Computed values

* Ag1 Au1 O2 in P21/c: DFT-HSE06 calculated least direct gap 2.10 eV, calculated band gap with spin-orbit coupling 1.86 eV, calculated least direct gap with spin-orbit coupling 2.14 eV
* S2 Se1 Sn3 in P-3m1: r2SCAN+rVV10 elastic constant (C11) 101 GPa, elastic constant (C12) 30.2 GPa, elastic constant (C13) 45.5 GPa, elastic constant (C33) 85.1 GPa, elastic constant (C44) 51.9 GPa, elastic constant (C14) 22.4 GPa
* BaCuAuP in P4/nmm: DFT-r2SCAN mean Bader charge (Ba) 1.30 e, mean Bader charge (Cu) 0.25 e, mean Bader charge (Au) -0.43 e, mean Bader charge (P) -1.11 e
* Au1 Nb1 Zn2 in P4/mmm: DFT-r2SCAN plasma frequency 5.61 eV, rms Fermi velocity 7.53 ×10⁵ m/s, resistivity times mean free path 12.5 ×10⁻¹⁶ Ω m², lowest plasma frequency 4.80 eV, highest plasma frequency 5.97 eV, resistivity times mean free path along best axis 10.9 ×10⁻¹⁶ Ω m²
* Au6 Rh1 Sr12 in R-3: DFT-r2SCAN volume 37.4 Å³/atom
* Co1 La1 Ni1 P2 in I-4m2: DFT-r2SCAN magnetisation 0.25 T, spin polarisation at Fermi level 6 %
* La2PtZn in Amm2: DFT-r2SCAN plasma frequency 3.14 eV, rms Fermi velocity 3.69 ×10⁵ m/s, resistivity times mean free path 19.6 ×10⁻¹⁶ Ω m², lowest plasma frequency 3.06 eV, highest plasma frequency 3.25 eV, resistivity times mean free path along best axis 18.8 ×10⁻¹⁶ Ω m²
* Ga1 O4 Rb1 Si1 in P31c: r2SCAN shifted to the HSE06 gap refractive index at 589 nm (across c) 1.60, refractive index at 589 nm (along c) 1.58; vs measured: Ga1 O4 Rb1 Si1 (phase not stated): refractive index = 1.576 (at 589 nm)